DFT results

According to PBEsol, a monoclinic TaVO4(010) slab (P2_1/c, #14) (7.0 Å thick) has a surface energy per unit area of 1.3 J/m2.

According to PET-OMat-S (machine-learned potential), a trigonal Ga2Ni2ScLa(10-10) slab (P-3m1, #164) (3.7 Å thick) has a surface energy per unit area of 1.5 J/m2.

According to PBEsol, a neutral hydrogen interstitial defect (H_i) in monoclinic ordered Sc0.875Ga0.125N (C2/m, #12) (32-atom supercell, referenced to the pure elements) has a defect formation energy of 0.5 eV.

According to BEEF-vdW, a trigonal CuCo2Ti3(10-10) slab (P-3m1, #164) (7.2 Å thick) has a net spin moment of 0.0 Bohr magnetons per atom.